First-principles data

H_i near the amorphous-SiO2/β-Ga2O3(-201) heterointerface, 0.1 Å into the β-Ga2O3 from interface 2, bonded to 1 O at charge +1, bonded to 1 Ga at charge -1 by TASK (remark: one site in one model; shallow levels aren't counted; its depth differs with its charge) -> stable charge with the Fermi level at the VBM of β-Ga2O3 1 e, thermodynamically stable charge state with Fermi level at the conduction band edge of β-Ga2O3 -1 e